Relaxed structures from a DFT study of the aqueous equilibrium [InI(H2O)5]²⁺ + I⁻ ⇌ [InI2(H2O)4]⁺ + H2O

They can include metastable forms and fragments. Learned potentials proposed many of the starting structures.

A dissolved species (8 H, 2 I, 1 In and 4 O atoms, charge +1, singlet), relaxed in B3LYP-D4 in a continuum of water:
15
pbc="F F F"
In 0.231 0.64 0.465
I -1.1 1.588 2.724
I 2.429 2.322 0.165
O 0.879 -0.523 -1.406
O -1.367 -1.002 0.237
O 1.344 -1.008 1.612
O -1.075 1.789 -1.033
H 0.805 -1.49 -1.318
H -2.014 1.533 -1.01
H -2.114 -0.941 0.857
H 2.004 -1.475 1.068
H -0.795 1.662 -1.956
H 1.789 -0.357 -1.707
H 0.752 -1.703 1.951
H -1.768 -1.034 -0.649

A dissolved species (6 H, 2 I, 1 In and 3 O atoms, charge +1, singlet), relaxed in B3LYP-D4 in a continuum of water:
12
pbc="F F F"
In -0.239 -0.25 -0.59
I -2.86 -0.98 -0.609
I 1.545 -0.399 -2.641
O 0.436 -2.179 0.489
O 0.612 0.563 1.285
O -0.684 1.995 -0.964
H 0.303 1.459 1.509
H -1.342 2.385 -0.362
H 0.283 -2.996 -0.019
H 0.472 0.017 2.08
H 0.093 2.579 -0.905
H 1.38 -2.193 0.728

A dissolved species (10 H, 2 I, 1 In and 5 O atoms, charge +1, singlet), relaxed in B3LYP-D4 in a continuum of water:
18
pbc="F F F"
In -0.026 0.061 -0.094
I -2.697 0.341 -0.771
I 2.633 -0.282 0.633
O -0.703 -1.068 1.927
O -0.167 -2.324 -0.636
O 0.581 -0.293 -2.375
O 0.454 2.173 -1.09
O -0.326 1.799 1.564
H -0.332 -1.963 2.01
H -0.436 -0.603 2.738
H 0.457 -2.889 -0.149
H -1.041 -2.718 -0.471
H 0.369 -1.213 -2.608
H 0.108 0.258 -3.022
H 1.31 2.242 -1.545
H 0.453 2.88 -0.424
H -1.077 1.655 2.164
H 0.439 1.944 2.148

A dissolved species (8 H, 2 I, 1 In and 4 O atoms, charge +1, singlet), relaxed in B3LYP-D4 in a continuum of water:
15
pbc="F F F"
In 0.045 -0.766 0.314
I -1.081 -1.69 2.686
I 1.346 -2.959 -0.801
O 0.692 0.514 -1.485
O -1.9 -1.024 -0.878
O -0.811 1.328 0.753
O 1.949 0.074 1.28
H -0.02 1.064 -1.858
H 2.617 0.356 0.629
H -0.185 2.053 0.583
H -1.78 -0.923 -1.839
H -1.129 1.468 1.662
H -2.583 -0.375 -0.634
H 1.061 0.021 -2.239
H 1.779 0.86 1.83

A dissolved species with 12 outer waters (32 H, 2 I, 1 In and 16 O atoms, charge +1, singlet), relaxed in B3LYP-D4 in a continuum of water:
51
pbc="F F F"
In -0.209 -1.673 0.477
I -2.236 -1.954 2.44
I 0.578 -4.409 0.309
O 1.212 -1.11 -1.161
O -1.722 -1.887 -1.191
O -0.608 0.572 0.449
O 1.483 -1.205 1.881
H 0.816 -0.618 -1.925
H 2.188 -0.702 1.392
H 0.194 1.157 0.401
H -1.356 -2.257 -2.04
H -1.156 0.955 1.191
H -2.048 -0.987 -1.436
H 1.973 -0.577 -0.81
H 1.243 -0.645 2.677
O -4.34 2.483 1.274
H -4.446 1.692 0.688
H -4.269 3.238 0.671
O 1.436 2.361 0.586
H 1.16 2.673 1.484
H 1.365 3.129 -0.001
O -4.468 0.198 -0.249
H -4.096 -0.487 0.33
H -3.772 0.351 -0.92
O -0.725 -2.662 -3.575
H 0.093 -3.219 -3.504
H -1.307 -3.104 -4.211
O 5.797 0.345 0.032
H 6.212 0.889 0.72
H 6.118 0.722 -0.802
O -2.013 1.749 2.405
H -2.865 2.092 2.018
H -2.275 1.067 3.044
O 0.935 0.263 4.032
H 0.774 1.198 3.759
H 0.099 -0.032 4.425
O 0.4 2.79 3.059
H 0.424 3.584 3.613
H -0.553 2.6 2.878
O -0.026 -0.045 -3.354
H -0.285 -0.949 -3.655
H 0.49 0.344 -4.076
O 1.532 -4.114 -3.183
H 2.32 -3.563 -3.311
H 1.471 -4.236 -2.216
O 3.065 0.217 0.232
H 2.677 1.113 0.356
H 4.044 0.309 0.156
O -2.18 0.783 -1.809
H -1.613 0.914 -1.016
H -1.53 0.649 -2.533
